* Au6 Sb3 Se1 Te2 (Cm): DFT (LDA) calculated bandgap 0.0 eV
* Br6 La1 Rb1 Sn1 (P312), +2% (11-20) biaxial strain, out-of-plane dimension fixed: sX-LDA calculated bandgap 4.0 eV
* Ag1 Al1 (P4/mmm): DFT (r2SCAN) calculated bandgap 0.0 eV
* S1 Te5 Ti3 (P3m1): hybrid DFT (HSE06) calculated bandgap 0.0 eV
* Ag1 B2 Cu1 S2 Se2 (C2), +1.6% (010) biaxial strain, out-of-plane dimension fixed: hybrid DFT (HSE06) calculated bandgap 2.7 eV
* In2 N4 Zn1 Zr1 (Pm): HISS calculated bandgap 2.4 eV
* Ag2 Au2 In1 Sb1 (P-4m2): hybrid DFT (HSE06) calculated bandgap 0.0 eV
* Al4 Ga3 Sr2 Zn1 (P-4m2), with the lattice vectors of La2ZnGa3Al4: DFT (r2SCAN) calculated bandgap 0.0 eV